Simulation summary

Calculations on a neutral native Zn interstitial in monoclinic Al<sub>2</sub>N<sub>8</sub>Sn<sub>3</sub>Zn<sub>3</sub> [Pm, monoclinic] (32-atom cell) with mBEEF yield a density of states within about 0.4 eV of the Fermi energy of 0.042 states/eV per atom.
With HSE06 hybrid DFT, we obtain for tetragonal Mg<sub>5</sub>Ni [P4/mmm, tetragonal] a density of states within about 0.2 eV of the Fermi energy of 0.313 states/eV per atom.